Calculated properties

Crystal	Symmetry	System	Functional	Remark	Result
BaHfSe3	Cmcm	(110) surface, 10.0 Å film	optB88-vdW	doubtful: it includes the strain energy of another functional's geometry	surface energy 0.47 J/m2
ScHfZr₆	No. 38	neutral Hf vacancy (VHf), 32-atom supercell	SOGGA	-	density of states within about 0.4 eV of the Fermi level 1.146 states/eV per atom
ordered Sc₀.₅Ga₀.₁₂₅Al₀.₃₇₅N	No. 8	neutral Ga self-interstitial (Gaᵢ), 32-atom supercell, elemental reference states	GGA-PBEsol	-	formation energy 5.17 eV
ordered Zn₀.₂₅Cd₀.₇₅O₂	No. 148	-	GGA-PBEsol	doubtful	electron effective mass 1.41 m_e
AlB2-type MgB2	P6/mmm	F substituting for B, 1 in 48	r2SCAN+SOC	-	density of states within about 0.4 eV of the Fermi level 0.169 states/eV per atom
Ge₄Bi₃InTe₁₀	No. 6	-	HSE	-	density of states within about 0.4 eV of the Fermi level 0.176 states/eV per atom
orthorhombic stannous selenide	No. 62	ultrathin sheet, number of layers: 1	MS2	-	hole mass (harmonic mean over directions) 0.190 m_e
Y₃Fe₄Si₄	No. 121	substitutional Sc on the Y site (ScY), on 1 of 9 sublattice sites	LDA	-	density of states within about 0.4 eV of the Fermi level 0.863 states/eV per atom
HfCoAl	No. 189	(101̄0) face, 11.8-Å-thick slab	r²SCAN	-	density of states within about 0.2 eV of the Fermi level 0.810 states/eV per atom
Zr₃Ni₈Al	No. 8	neutral Zr vacancy (VZr) (next to 3 Al, 12 Ni and 1 Zr), 36-atom supercell	GGA-PBEsol	-	density of states within about 0.4 eV of the Fermi level 0.791 states/eV per atom
MgIr₂Sn₂	-	(101̄0) slab, ≈12-Å-thick layer, indices in the ordered crystal's lattice basis	GGA-PBEsol	-	work function 4.67 eV
CsK₂Au₂	No. 36	-	PET-MAD-S 1.6 (machine-learned potential)	without LO-TO splitting	highest zone-center phonon 134 cm-1